Computed values

When gaseous TeMePh (name: methyl(phenyl)tellurium) is calculated with ωB97X-D3(BJ), the shortest Te-C distance (center to ligand) is 2.095 Å, the longest Te-C distance (center to ligand) is 2.117 Å and the C-Te-C angle is 97 degrees.